{"compound": "wurtzite-stannite CZGS", "space_group": "Pmn21", "system": "Ir-for-Ge substitution, 1 in 4", "method": "r²SCAN", "computed gap between filled and empty levels [eV]": 0.000}
{"compound": "W5Mo4", "space_group": "C2/m", "system": "(100) facet, 18.9 Å film", "method": "HISS", "work function [eV]": 3.88}
{"compound": "CrMn5Fe2", "space_group": "I4/mmm", "system": "neutral Fe antisite on the Mn site (next to 2 Cr, 4 Fe and 6 Mn), 32-atom cell, from the pure elements", "method": "GGA-PBEsol", "remark": "doubtful", "formation energy [eV]": 0.10}
{"compound": "NiCu2Al", "space_group": "I4/mmm", "system": "(100) facet, 3.5 Å film", "method": "vdW-DF2", "remark": "doubtful: it includes the strain energy of another functional's geometry", "surface energy [J/m²]": 1.20}